Calculated properties

GaZr$_{2}$Hf (space group P4/mmm); DFT (r2SCAN); mean Bader charge on hafnium atoms: 0.35 e; mean Bader charge on zirconium atoms: 0.57 e; mean Bader charge on gallium atoms: -1.49 e
PdZr$_{3}$O (space group Cmcm); DFT (r2SCAN); mean Bader charge on zirconium atoms: 1.23 e; mean Bader charge on palladium atoms: -2.18 e; mean Bader charge on oxygen atoms: -1.52 e
Bi$_{2}$SmO$_{4}$Cl (space group P4/mmm); DFT (r2SCAN); mean Bader charge on samarium atoms: 2.25 e; mean Bader charge on bismuth atoms: 1.89 e; mean Bader charge on oxygen atoms: -1.31 e; mean Bader charge on chlorine atoms: -0.78 e
Zn$_{9}$Hf$_{2}$La (space group R$\bar{3}$m); DFT (r2SCAN); mean Bader charge on lanthanum atoms: 1.33 e; mean Bader charge on hafnium atoms: 1.18 e; mean Bader charge on zinc atoms: -0.41 e
MgMnO$_{5}$As (space group P2$_{1}$2$_{1}$2$_{1}$); r2SCAN+U; mean Bader charge on magnesium atoms: 1.77 e; mean Bader charge on manganese atoms: 1.87 e; mean Bader charge on arsenic atoms: 2.84 e; mean Bader charge on oxygen atoms: -1.30 e
IrNi$_{2}$ (space group I4/mmm); DFT (r2SCAN); mean Bader charge on nickel atoms: 0.15 e; mean Bader charge on iridium atoms: -0.31 e
MoW$_{5}$Nb$_{4}$ (space group P4/mmm); DFT (r2SCAN); mean Bader charge on niobium atoms: 0.70 e; mean Bader charge on tungsten atoms: -0.57 e; mean Bader charge on molybdenum atoms: 0.05 e
Cu$_{8}$PdSc$_{3}$ (space group P3m1); DFT (r2SCAN); mean Bader charge on scandium atoms: 1.56 e; mean Bader charge on palladium atoms: -0.73 e; mean Bader charge on copper atoms: -0.49 e
Rh$_{3}$SrGe$_{2}$ (space group P6/mmm); DFT (r2SCAN); mean Bader charge on strontium atoms: 1.41 e; mean Bader charge on rhodium atoms: -0.60 e; mean Bader charge on germanium atoms: 0.19 e
RuAlBa$_{2}$O$_{6}$ (space group R$\bar{3}$m); DFT (r2SCAN); mean Bader charge on barium atoms: 1.61 e; mean Bader charge on aluminum atoms: 2.58 e; mean Bader charge on ruthenium atoms: 2.01 e; mean Bader charge on oxygen atoms: -1.30 e
Al$_{4}$Rh$_{2}$La$_{3}$ (space group C2/m); DFT (r2SCAN); mean Bader charge on lanthanum atoms: 1.24 e; mean Bader charge on rhodium atoms: -2.49 e; mean Bader charge on aluminum atoms: 0.31 e
C$_{7}$H$_{7}$KO$_{6}$S (space group P$\bar{1}$); r2SCAN+rVV10; mean Bader charge on potassium atoms: 0.90 e; mean Bader charge on hydrogen atoms: 0.33 e; mean Bader charge on carbon atoms: 0.20 e; mean Bader charge on oxygen atoms: -1.33 e; mean Bader charge on sulfur atoms: 3.39 e
CeCo9Ge4 (space group I4/mcm, no. 140); DFT (r2SCAN); mean Bader charge on cerium atoms: 1.59 e; mean Bader charge on cobalt atoms: -0.07 e; mean Bader charge on germanium atoms: -0.24 e
PuLi$_{3}$Sb$_{2}$ (space group P$\bar{3}$m1); DFT (r2SCAN); mean Bader charge on lithium atoms: 0.86 e; mean Bader charge on plutonium atoms: 1.45 e; mean Bader charge on antimony atoms: -2.01 e
SrCaCu (space group C2/m); DFT (r2SCAN); mean Bader charge on strontium atoms: 1.11 e; mean Bader charge on calcium atoms: 0.73 e; mean Bader charge on copper atoms: -1.83 e
C$_{7}$H$_{7}$Ag$_{2}$BrO$_{8}$S (space group P$\bar{1}$); r2SCAN+rVV10; mean Bader charge on silver atoms: 0.70 e; mean Bader charge on hydrogen atoms: 0.49 e; mean Bader charge on carbon atoms: 0.30 e; mean Bader charge on oxygen atoms: -1.29 e; mean Bader charge on sulfur atoms: 3.42 e; mean Bader charge on bromine atoms: -0.04 e